hexagonal CoIrTa (P6_3/mmc) by MACE-MPA-0 (machine-learned potential) → bulk modulus 320 GPa
rhombohedral MnMoCr2 (R-3m) by MACE-MPA-0 (machine-learned potential) → bulk modulus 222 GPa